First-principles data

Formula; Space group; System; Functional; Remark; Hole mass (harmonic mean over directions) [m_e]
orthorhombic W2SeTe3; Pmc21; -; HSE12s; doubtful; 1.027
orthorhombic Sn2ZnO3; Pmn21; freestanding sheet, layer number N = 1; HSE06+D3(BJ); doubtful; 1.375
YLuO3; R3c; -; PBEsol; doubtful; 2.134
In4AlGa3S6Se2; -; freestanding sheet; PBEsol+D3; -; 3.746
Cs3ClBr2; P-3m1; -; PBEsol; doubtful; 1.907
Sc2InAlN4; P4mm; -; r2SCAN; -; 0.613
monoclinic SnGe2Se6; C2/c; -; PBEsol+D3(BJ); doubtful; 1.205
monoclinic TiSnPtS4Se2; Cm; -; LDA; doubtful; 0.384